r²SCAN ΔSCF on r²SCAN+rVV10 geometries run on F-terminated Si(100)-(2×1) (one F per dimer atom), Si atom (in C2H8NSi; bonded to 2 H and N, and to F of the surface) of reacted SiH3(NMe2) (split into C2H8FNSi (with F from the slab, with no bond to the surface) and H (on Si)), surface concentration Γ = 0.85 nm⁻² (remark: its lab check passed, but had no case like this; other products may be lower) finished: binding energy E_b of the silicon 2p3/2 level with respect to the vacuum level of the surface without adsorbates (calibrated to one measured line) = 107.34 eV, binding energy offset of the silicon 2p3/2 photoemission peak from the substrate's own peak = 1.80 eV, initial-state component of the Si 2p3/2 binding energy shift with respect to the substrate line = -0.49 eV, final-state (screening) contribution to the Si 2p3/2 binding energy shift from the substrate line = 2.29 eV
a mean-field microkinetic model on RPBE//rev-vdW-DF2 (worse than guessing on published processes) run on thermal ALD of RuAl on Al/Ru-terminated RuAl(110) from Ru(acac)3, then AlH3(N(CH3)3), doses: 10 Pa for 2 s then 100 Pa for 10 s, with 5 s purges, acac: acetylacetonate (remark: this model missed its lab check; the precursor already loosens a ligand as it lands; the model has no sink for the precursor's carbon, so any that stays limits growth; the cycles deposit an excess of the co-reactant's metal; the co-reactant alone keeps depositing its own metal) finished: net number of Al atoms deposited per unit area per cycle at 100 °C = 1500 atoms/nm², net number of Ru atoms deposited per unit area per cycle at 100 °C = 0.00 atoms/nm²
r²SCAN+rVV10//rev-vdW-DF2 run on the reaction cyclo[C(CHCH3)CHCHCHCH]* → cyclo[C(CHCH2)CHCHCHCH]* + H* on Al-terminated Ni2Al3(10-11) (remark: not checked against measurements) finished: reaction energy E_rxn, non-interacting separate adsorbates = -0.12 eV
r²SCAN-D4/SMD//B3LYP-D4 with 12 explicit outer waters run on exchange equilibrium [Ge(OH)6]^2- + C6H5NO2 <=> [Ge(C6H4NO2)(OH)5]^2- + H2O in aqueous medium, ligand, in any protonation state: picolinate (remark: not checked against measurements, and ωB97M-V/SMD's mean absolute error on binding constants is 2.5 log units) finished: log K value for the reaction at 25 °C = -0.6
HSE06 (partly with r²SCAN force constants) + T-matrix and Boltzmann transport run on ZnInGaO4 in R3m, Zn-site As, ordered host, 1×10²⁰ defects per cm³ in charge state +1, excluding free-carrier scattering (remark: the same calculation in r2SCAN missed its lab check on dopants that give free carriers; the defect's scattering is probably a little low; the real, disordered material conducts heat much less well) finished: mode-averaged phonon-defect scattering rate at ν = 0.5 THz = 0.094 ns⁻¹, mode-averaged phonon-defect scattering rate at ν = 1 THz = 2.4 ns⁻¹
DFT (r2SCAN) run on beta-Ga2O3 in C2/m, Cl on O's site next to Mg on Ga's site, charge 0, on the Ga site with 6 O at 1.94 to 2.07 Å and the O site with 3 Ga at 1.84 to 1.94 Å (remark: such values missed their lab check) finished: initial-state O 1s core-level binding energy shift relative to the pristine crystal for an atom 3.2 Å from the defect center (2nd highest value among 3 inequivalent site types at that distance) = -0.08 eV, initial-state O 1s BE shift vs. pristine bulk (one atom at 3.2 Å from the defect center, highest-valued of 3 distinct environments there) = 0.01 eV, initial-state ΔBE(O 1s) w.r.t. perfect crystal (one atom at r = 3.9 Å from defect center, 3rd highest value of 3 site types at this r) = -0.06 eV, initial-state O 1s core-level binding energy shift relative to the pristine crystal for an atom 3.9 Å from the defect center (2nd highest value among 3 inequivalent site types at that distance) = 0.23 eV, initial-state O 1s BE shift vs. pristine bulk (one atom at 3.9 Å from the defect center, highest-valued of 3 distinct environments there) = 0.30 eV
RPBE//rev-vdW-DF2 run on the reaction CH3CH2I* → CH2CH2I* + H* on Ir(111) precovered with 1.9 (MeCp) per nm², 1.61 nm² cell (remark: any barrier to entering the layer is left out; further bonds break past the saddle) finished: saddle-point energy with respect to the gaseous reactant = 0.85 eV
DFT (r2SCAN) run on amorphous gallium zinc oxide with an atomic Ga:Zn ratio of 5:1, Ga atom (with a share of the trapped electrons; neighbours O at 1.89, 1.94 and 1.95 Å; nearest metal Ga at 2.49 Å; 2.39 Å from the defect) at interstitial H (charge -1; as a hydroxyl; nearest metals Ga at 2.4 Å, Ga at 2.5 Å, Ga at 2.6 Å, Ga at 2.6 Å and Ga at 2.9 Å) (remark: not checked against measurements; a learned potential made the glass; metals trap two of the electrons; includes a lasting rearrangement of the glass; without the cell's charged background, about 0.2 eV higher per unit of positive charge; with the core hole its sign may differ) finished: initial-state Ga 1s core-level shift (CLS) from the mean Ga binding energy in the defect-free film = 0.25 eV, ΔE_B(Ga 1s, initial state) with respect to the same site in the defect-free cell = 0.19 eV
hybrid DFT (HSE06) run on zinc-blende GaAs, complex of As-site C and an As vacancy, charge +1, spin 1/2, about Cs symmetry, nucleus: Ga with 1 C at 1.98 Å and 2 As at 2.46 Å, 4.74 Å from the atom with the most spin (remark: this charge is never the stable one; the isotropic part lacks core polarization) finished: gallium-69 contact hyperfine constant = 26.6 MHz, ⁶⁹Ga anisotropic hyperfine parameter b (A∥ = a + 2b) = 3.47 MHz
DFT (LDA) run on perovskite SrHfO3:Cd (1 Cd_Sr per 8 f.u.), space group P-4m2, zero stress, pseudocubic axes with a ≤ b ≤ c (remark: the same calculation in r2SCAN+rVV10 missed its lab check) finished: soft TO mode frequency for E ∥ a = 36 cm-1, wavenumber of the soft transverse optical phonon polarised along b = 36 cm-1, soft-mode frequency ω_s in the c direction = 39 cm-1, fractional soft-mode contribution to ε_ion along a = 0.28, soft-mode fraction of the ionic dielectric constant along b = 0.28, soft-mode share of the c-axis lattice permittivity = 0.63
RPBE//r²SCAN+rVV10 run on hydroxylated (101) surface of α-cristobalite SiO2, 4.9 OH nm⁻², all single silanols, reaction O-Mo(NtBu)2(NMe2)* → O-Mo(NtBu)(NMe2)(NH)* + Me2C=CH2 (alkene elimination; following O-H* + Mo(NtBu)2(NMe2)2 → O-Mo(NtBu)2(NMe2)* + HNMe2; the grafted Mo is bonded to one O of the surface), 1.63 nm² supercell (remark: not checked against measurements; a lower path may exist) finished: energy barrier from a local minimum to a saddle point, largest along the path = 2.75 eV
r²SCAN+rVV10 run on capacitor at V = 0 (film: wurtzite ZnO (0001), both electrodes: TiN (111) with Ti termination), 8 cation planes thick, rock-salt TiN strained to fit the film, single domain, planes counted from the interface that the polarization points away from (remark: not checked against measurements; an interface reacted) finished: cation–anion polar displacement along the film normal in cation plane 1 = 1.12 Å, cation–anion polar displacement along the film normal in cation plane 2 = 0.72 Å, cation–anion polar displacement along the film normal in cation plane 3 = 0.66 Å, cation–anion polar displacement along the film normal in cation plane 4 = 0.64 Å, cation–anion polar displacement along the film normal in cation plane 5 = 0.63 Å, cation–anion polar displacement along the film normal in cation plane 6 = 0.62 Å
r²SCAN+rVV10 run on Pca21-phase ZrO2 with magnesium on 3.12% of its cation sites, 1.56% of its O sites vacant to compensate and a further 3.12% vacant without compensation, fully relaxed, one Zr31MgO61 SQS, uniform switching through the tetragonal P4_2/nmc structure finished: volume per cation site at the transition state = 33.82 Å³, calculated VBM–CBM gap (at the transition state) = 1.59 eV
HSE06 ΔSCF on r²SCAN+rVV10 geometries run on hydroxylated monoclinic HfO2(-111), with 2.3 terminal OH and 2.3 bridging OH per nm², C atom (in C12H14Hf; bonded to 3 H and C; 1.1 Å above the adsorbate-free surface's top heavy atom) of the adsorbed product of the step O-H* + O-Hf(MeCp)2(OMe)* → (O)2Hf(MeCp)2* + MeOH (earlier: Hf(MeCp)2Me(OMe) binds at O-H and loses Me as CH4), coverage 0.76 per nm² (remark: not checked against measurements; the product may have lower forms) finished: core-level C 1s binding-energy shift (relative to C bonded to 3 H and C in gaseous Hf(MeCp)2Me(OMe)) = -0.18 eV
HSE06 on r²SCAN geometries run on amorphous In-Ga-Zn-O (In:Ga:Zn = 5:1:3), O atom (bonded to 2 In and 2 Zn at 2.11 to 2.21 Å), sample 5, generated by quenching, no defect introduced (remark: such values missed their lab check; a learned potential made the glass) finished: nuclear quadrupole coupling constant C_Q of ¹⁷O = 4.19 MHz
rev-vdW-DF2 run on Al(C2H5)I on Al-terminated D0₂₃-ZrAl3(110) (remark: some starts fell apart, so it may be short-lived) finished: d(Al–I) in the adsorbate = 2.91 Å
RPBE-D3(0) on r²SCAN+rVV10 geometries run on one O2 molecule on free-standing pristine monolayer InSe, at the transition state for passing through (remark: the gas bonds to the opening on its way, and may stay there; the molecule can also react with the sheet) finished: total m_spin = 2 Bohr magnetons
ωB97X-D3(BJ) run on the gas-phase oxygen transfer WCp2 + N2O → WOCp2 + N2 finished: ΔS_act at 298 K and 1 bar (triplet PES, separated reactants as reference) = -157.6 J/(mol K), zero-point energy contribution to the activation enthalpy relative to the separated reactants on the triplet pathway = 2.6 kJ mol⁻¹
DFT (r2SCAN) run on TiSi in Pnma, vacancy-assisted Rh migration, replacing silicon, paired with a silicon vacancy, with b < c < a finished: Bader charge of Rh in the lowest-energy configuration = -1.93 e, local magnetic moment on Rh in the most stable configuration = 0 Bohr magnetons, defect-induced volume change upon relaxation, lowest-energy state = 1.4 Å³, shortest Rh-Si distance in the lowest-energy state = 2.40 Å, shortest Rh-Ti distance in the lowest-energy state = 2.46 Å
r²SCAN+rVV10 run on unsupported (0001)-oriented slab of 6 cation layers from the P-3m1 hexagonal polymorph of La2O3, Miller indices for a 3.9 × 3.9 × 6.1 Å cell, 2×2 supercell, unpassivated, 1 Lu_La per 53 Å² cell, dopants in the central layers (remark: not checked against measurements) finished: solution energy (taking up bixbyite Lu2O3 and giving off hexagonal La2O3) = 0.713 eV per Lu, magnitude of the change in the vacuum-level step ΔE_vac due to doping = 0.23 eV
harmonic transition-state theory on RPBE//rev-vdW-DF2 run on WOF* → WF* + O* on F-precovered, Si-terminated tetragonal WSi2(112) (9.6 F/nm²), supercell area of 1.24 nm² (remark: the surface itself rearranges; the layer rearranges into a higher form than its reference, and a lower one may exist; the barrier may be too high, as the path starts above the reactants' lowest state; may include a further rebuilding of the surface) finished: log10 k_fwd (s⁻¹) at 200 °C = -2.7, log10 k_fwd (s⁻¹) at 300 °C = 0.1, log10 k_fwd (s⁻¹) at 400 °C = 2.1
PBEsol on HSE06 geometries run on rutile SnO2 in P42/mnm, Ga on Sn's site next to Nb on Sn's site, charge +1, spin 1/2, about Cs symmetry, nucleus: Ga with 5 O at 1.91 to 2.17 Å, part of the defect, 2.17 Å from the atom with the most spin finished: ⁶⁹Ga quadrupole coupling constant = 22.9 MHz, N↑ − N↓ in the atom's Voronoi cell = -0.006 electrons
DD-PBE0 on HSE06 geometries run on 4H-SiC in P6_3mc, complex of Si-site Sc and an interstitial F atom, 4H, quasi-cubic Si site, q = -1, S = 1/2, approx. C1 symmetry (remark: this charge is never the stable one) finished: total net spin on carbon atoms = 0.84 electrons, total net spin on fluorine atoms = 0.02 electrons, total net spin on scandium atoms = 0.10 electrons, total net spin on silicon atoms = 0.05 electrons
DFT (LDA) run on layered hexagonal (held flat) ZnO with Cd on 8.33% of the cation sites, clamped to the wurtzite phase's (0001) plane at +2% biaxial strain, one quasi-random Zn44Cd4O48 cell (remark: not checked against measurements) finished: ΔE vs. wurtzite film = 162.5 meV per formula unit
DFT (r2SCAN) run on P on In's site near the interface of Al2O3 on In-terminated InP(001), 0.9 Å into the InP from interface 1, the upper cation-terminated (001) face of InP against Al2O3, at a site bonded to 2 O + 2 P, Fermi level at the VBM of InP, against black P and tetragonal In (remark: one site in one model; includes a wider rearrangement of the stack; not converged with the cell's size; not checked against measurements) finished: formation energy (q = -1) = 2.24 eV
harmonic transition-state theory on r²SCAN+rVV10//rev-vdW-DF2 run on the reaction Rh(MeCp)(chd)* + O* → Rh(cyclo[C(CH2)CHCHCHCH])(chd)* + OH* on Rh(211) precovered with 7.9 O per nm², 1.78 nm² cell, chd: 1,3-cyclohexadiene (remark: the same calculation in rev-vdW-DF2 missed its lab check on clean surfaces' barriers; the layer rearranges into a higher form than its reference, and a lower one may exist; an adsorbate's ring lies on the surface, and has nearly left its metal; the slab's lower magnetic state isn't used; may be too fast, as any rise to the separated fragments isn't counted) finished: log10 of the site-normalized forward rate constant in s⁻¹ at unit coverages, 200 °C = 5.9, log10 of the site-normalized forward rate constant in s⁻¹ at unit coverages, 300 °C = 7.1, log10 of the site-normalized forward rate constant in s⁻¹ at unit coverages, 400 °C = 8.0
r²SCAN+rVV10 run on Be-Sn co-doped h-BN-like GaN (4.17% Be, 4.17% Sn of cation sites), constrained to be planar, unstressed, disorder represented by a single Ga44Be2Sn2N48 quasirandom cell (remark: not checked against measurements) finished: energy difference from the wurtzite phase, E − E_wurtzite = 465.3 meV per formula unit
optB86b-vdW on r²SCAN geometries run on TaN in P-62m, interstitial Mn atom (remark: not checked against measurements; may not be converged with the cell's size) finished: E_sol(Mn) vs. bulk Mn = 6.62 eV
DFT (r2SCAN) run on ZrSiO4 in I41/amd, Cd on Si's site (remark: this charge state isn't settled) finished: cadmium Bader net charge at a total defect charge of +3 = 1.28 e
r²SCAN-D4//ωB97X-D3(BJ) run on the product complex of the gas-phase silylation Al(CH3)3 + Si2Cl6 → Al(SiCl3)(CH3)2 + SiCl3CH3, singlet (remark: not checked against measurements) finished: 298 K enthalpy referenced to the isolated reactants = -72.9 kJ mol⁻¹
r²SCAN-D4/SMD//B3LYP-D4 run on the aqueous oxidation of the In-Sb bond of In(OH)2(H2O)-SbH2 (a cluster model of InSb) by Br2, 3 further explicit waters, etchant at 1 mol/L, multistep oxidation (remark: this method missed its lab check; the metal has fewer neighbors than in many solids, so may react far more easily than its film; the metal may hold too few waters; ωB97M-V's barriers on metals are below measured ones) finished: Δ‡G at 25 °C (greatest increase from the reactants or any preceding local minimum) = 30.5 kJ mol⁻¹, base-10 logarithm of the per-bond Eyring rate in s⁻¹ at 25 °C and an etchant concentration of 1 mol L⁻¹ = 7.5
DFT (r2SCAN) run on amorphous In-Ga-Zn-O (In:Ga:Zn = 2:3:1), In atom (bonded to 6 O; 3.26 Å from the defect) at an O vacancy holding two H (charge 0; as two H on metals; the missing O was bonded to 1 In and 2 Ga; nearest metals Ga at 2.0 Å, In at 2.1 Å, Ga at 2.5 Å, In at 3.0 Å and Ga at 3.4 Å) (remark: such values missed their lab check, which had only other elements; a learned potential made the glass; the sign means little, as η is near 1) finished: ¹¹⁵In quadrupole coupling C_Q (eQV_zz/h) = 181 MHz, η (EFG) = 0.95